Computed values

PET-OMat-S (machine-learned potential) predicts that NiCuSn3 in #156 has a Voigt–Reuss–Hill shear modulus of 9.16 GPa, a Young's modulus E in the Hill approximation of 26.22 GPa, an elastic constant C11 of 91.63 GPa, an elastic constant C12 of 58.58 GPa, an elastic constant C13 of 52.45 GPa and an elastic constant C33 of 74.21 GPa.
SevenNet-l3i5 (machine-learned potential) gives HfMoCo4 in #216 a Voigt–Reuss–Hill shear modulus of 74.00 GPa, a Young's modulus E in the Hill approximation of 200.6 GPa, an elastic constant C11 of 309.4 GPa, an elastic constant C12 of 192.3 GPa, an elastic constant C44 of 86.58 GPa and an isotropic Poisson ratio (VRH) of 0.355.